Calculated properties

NaTi7N8 in Fm-3m by r²SCAN -> bulk modulus 269 GPa